gaseous ZrF3Cl, name: chlorotrifluorozirconium by binary-encounter-Bethe (BEB) theory on G0W0 levels//ωB97X-D3(BJ) (remark: not checked against measurements) -> peak total electron-impact ionization cross section 10.3 Å², electron energy at the peak of the ionization cross section 96 eV
wurtzite AlN (P63mc), Mg on Al's site next to a vacancy of N, charge +1, spin 1/2, about Cs symmetry, nucleus: Al with 4 N at 1.87 to 1.92 Å, 2.98 Å from the atom with the most spin, mean of 2 alike by r2SCAN on HSE06 geometries -> quadrupole coupling eQVzz/h of ²⁷Al -3.00 MHz, net spin on the atom (in its Voronoi cell) 0.003 electrons
Si (Fd-3m), interstitial Pd at the perfect 60° dislocation, Burgers vector 1/2⟨110⟩, line along ⟨110⟩, glide plane (111), core structure: glide set, with a 5/7 ring and its core atoms paired along the line, one defect per 15.4 Å of line by HSE06 on r2SCAN geometries (remark: the same calculation in r2SCAN missed its lab check) -> binding energy to the dislocation (positive if they attract, charge 0) 0.96 eV
Al2SbAs (P-4m2), Se replacing As, chemically ordered alloy by DD-RSH-CAM + a hydrogenic model with r2SCAN's band mass (remark: spin-orbit coupling matters here, and is left out; this method missed its lab check) -> transition level above valence band (+1/0) 1.40 eV, transition level below conduction band (+1/0) 0.02 eV
amorphous indium-gallium oxide (1:5 In:Ga), O atom (neighbours Ga at 1.83 Å (which has 4 O), Ga at 1.86 Å (4 O), In at 2.15 Å (6 O)), pristine structure from quench run 6 by r2SCAN ΔSCF (remark: not checked against measurements; a learned potential made the glass) -> core-level O 1s binding-energy shift (relative to its element's mean in the defect-free film) 0.21 eV
Al(N(CH3)2)3 adsorbed on Al/Sc-terminated Al3Sc(111) precovered with 2.0 acac per nm², 2.03 nm² cell, acac: acetylacetonate by r2SCAN+rVV10//rev-vdW-DF2 (remark: a rough estimate, and no saddle; the path's top lies elsewhere) -> energy to press the molecule through the layer, relative to the gas -0.08 eV
the reaction ZrBr4* + AlI3* → AlBrI3* + ZrBr3* on Al-terminated D023-ZrAl3(110) by RPBE//rev-vdW-DF2 (remark: further bonds break past the saddle) -> activation barrier from the separately adsorbed reactants 1.46 eV
a-Al2O3/a-In3GaZn2O8 stack, O atom (bonded to 1 H at 0.97 Å and 3 Al at 1.91 to 1.99 Å; bonded to the added H; 4.6 Å into the amorphous Al2O3 from the interface) at interstitial H (charge +1; 3.6 Å into the amorphous Al2O3 from the interface) in a stack by HSE06 ΔSCF (remark: atoms' shifts narrowly missed their lab check; one small model of the interface; includes a wider rearrangement of the stack) -> core-level O 1s binding-energy shift (relative to the mean line inside the amorphous Al2O3 without the defect) 2.32 eV
fluorinated wurtzite ZnO(10-10), with 11.9 F per nm², etch step *ZnF + *O + HF(g) + HF(g) → *ZnF-F + *O-H + HF(g), where F is shared with Zn and Zn (HF splitting its H-F bond over ZnF and O, with a second HF as the proton's relay), at a site with one Zn that starts bonded to O at 1.88, O at 1.93, O at 1.99 and F at 2.05 Å, 1.34 nm² cell by rev-vdW-DF2//r2SCAN+rVV10 (remark: not checked against measurements; the surface is metastable, as it has a lower form) -> co-adsorption energy of both molecules before reaction (negative if bound) -1.01 eV, reaction energy (from the separated reactants to the separated products) -0.74 eV, reaction energy (from the separated reactants to the adsorbed products, before desorption) -1.36 eV, desorption energy of the gaseous product 0.62 eV
solid Hf(C6H6NO)2(OtBu)2 (C6H6NO has SMILES [O-]Cc1ccccn1), molecular crystal, SG P21/c, 8 f.u./primitive cell, hypothetical packing modeled on the Ti analog by r2SCAN+rVV10//rev-vdW-DF2 (remark: the same calculation in rev-vdW-DF2 missed its lab check on differences between like compounds) -> static sublimation energy (no vibrations) 163.5 kJ/mol, sublimation enthalpy at 298 K (estimated as the static energy minus 2RT) 158.5 kJ/mol
bare rutile SnO2(110), ordered monolayer of C6H6O (R-OH → RO* + H*, R = phenyl, H* on a surface anion), 3.11 molecules per nm², 2 per cell by rev-vdW-DF2 (remark: this kind of calculation missed its lab check; sensitive to the slab's thickness) -> monolayer thickness (from the uncoated surface's top atom to the molecules', not counting H) 3.4 Å
single Bi adatom at an A step (with a square microfacet) of Ir(111) by transition-state theory on PBEsol with r2SCAN+rVV10's prefactor (remark: the same calculation in r2SCAN+rVV10 missed its lab check on barriers) -> rate per path of hopping on the terrace (25 °C) 5.3e+07 s⁻¹, rate per path of hopping on the terrace (100 °C) 4.2e+08 s⁻¹, rate per path of hopping on the terrace (250 °C) 4.4e+09 s⁻¹, rate per path of hopping on the terrace (400 °C) 1.6e+10 s⁻¹
AuAl2 (Fm-3m), Ge migration by the vacancy mechanism, on Al's site, paired with a vacancy of Al by optB86b-vdW on r2SCAN geometries (remark: not checked against measurements) -> solute-vacancy binding energy (positive if they attract) 0.27 eV
the reaction Si2Cl6* → SiCl2SiCl3* + Cl* on Co/Si-terminated CoSi2(110) by optB88-vdW//rev-vdW-DF2 (remark: not checked against measurements) -> reaction energy (each species adsorbed separately) -1.11 eV
a-InGaZnO4 with 6.9 surface OH sites per nm², band of the bend of OH bonded to Ga and In (mixed with the bend of OH bonded to two Zn; the 3rd highest in wavenumber of 3 such; one mode per cell) at the reacting site after the step O-H* + AlMe3 → O-AlMe2* + CH4, A_cell = 1.2 nm² by r2SCAN+rVV10 (remark: one small patch, and a learned potential made the glass; the product may have lower forms) -> share of the named motion in the band 50 %
a single Os adatom on bare InAs(110) by rev-vdW-DF2 (remark: the same calculation in r2SCAN+rVV10 missed its lab check on barriers; a lower site may have been missed; the adatom is metastable, as it's lower once it enters or rearranges the surface; it may sink or react before it hops) -> hopping diffusion barrier in the easiest direction 0.841 eV
hafnon (hafnium silicate), Mn replacing Hf, charge +2, spin 5/2, about Cs symmetry, nucleus: O with 1 Si at 1.66 Å, 1 Mn at 1.85 Å and 1 Hf at 2.21 Å, 1.85 Å from the atom with the most spin by r2SCAN on HSE06 geometries (remark: the sign means little, as η is near 1) -> quadrupole coupling eQVzz/h of ¹⁷O 5.26 MHz
a Si dangling bond (backed by two O and one Si) near the interface of SiO2 on Si(110), 1.4 Å into the amorphous SiO2 from interface 1, total charge 0, reaction: among the atoms of Si• + H2S, a step that breaks S-H and forms Si-H by r2SCAN+rVV10 (remark: one path at one site in one model; the reactants have a lower arrangement; not checked against measurements) -> energy of the initial state relative to the neutral dangling bond alone and H2S in the gas 0.25 eV
Cd substituting for Al at the Σ7 (321)[-111] symmetric tilt grain boundary in fcc Al, one Cd atom per 0.30 nm² of boundary, pulled along its normal at 0 K with the lateral lattice held, 52-site bicrystal 4.9 Å across at its narrowest with boundaries 14 Å apart by DFT (r2SCAN) (remark: not checked against measurements; usually a few % past an instability) -> ideal tensile strength (the highest normal stress) 6.9 GPa
O-capped TiN(111), 1 ML O at next-layer N sites, H on one O in three, band of the antisymmetric Ti-O stretch of O bonded to Si and three Ti (2 modes per cell) at the reacting site after the step O-H* + SiMe3(NMe2) → O-SiMe3* + HNMe2, A_cell = 0.9 nm² by rev-vdW-DF2 (remark: an idealized termination; the product may have lower forms) -> mean length of the stretching bonds 2.170 Å
CH3CH2O on Mo(110) at an initial Cp coverage of 2.3 nm⁻², lateral cell area: 1.75 nm² by RPBE//rev-vdW-DF2 (remark: the same calculation in rev-vdW-DF2 missed its lab check on clean surfaces; the clean surface's cell may differ in width) -> change in adsorption energy from the clean surface (positive if weaker) 0.47 eV
a shorted capacitor of tetragonal (P4mm) PbTiO3 (001) on SrO-ended SrRuO3(001) and under Pd(001), 17 cation planes thick, ending in TiO2, cubic perovskite SrRuO3 and fcc Pd strained to fit the film, abrupt single-domain model by LDA on r2SCAN+rVV10 geometries (remark: not checked against measurements; sensitive to spin; a band edge is near the Fermi level in r2SCAN+rVV10, so carriers may spill into the film; carriers spilled into the film in r2SCAN+rVV10, so barriers and fields reflect a pinned band edge, not the interface) -> difference between the polarities in the two interfaces' mean electron barrier (polarized up minus down) 0.29 eV
tetragonal STO, Hg replacing Ti, net spin moment: 1 μB for charge +1, 0 μB for charge 0, metastable defect configuration for charge +1 by r2SCAN + one-dimensional multiphonon theory with HSE06 coupling (remark: one charge is never the lowest (negative U); depends on the cell's size; may include a distortion of the host itself; other routes probably dominate; such values missed their lab check badly, and real capture can be far faster) -> direct multiphonon capture cross-section at 300 K (electron capture at charge +1) 2.8e-16 cm²
hydroxylated α-Al2O3(0001), with 15.3 bridging OH per nm², gain peak (mostly the antisymmetric deformation of CH3 bonded to C) in the infrared difference spectrum (after less before, reacting groups only, field normal to the surface, 20 cm-1 line width) of the step O-H* + Si(nPr)Cl3 → O-Si(nPr)Cl2* + HCl, 1.4 nm² cell by r2SCAN+rVV10 (remark: such values missed their lab check in r2SCAN+rVV10; the product may have lower forms) -> harmonic wavenumber 1486 cm-1